Crystal	Space group	Functional	avg. on-site spring constant k of Mg [N/m]	avg. on-site spring constant k of Hg [N/m]	avg. on-site spring constant k of Se [N/m]
Mg3HgSe4 (magnesium mercury selenide)	Pmn21, no. 31	r²SCAN+rVV10	98	69	112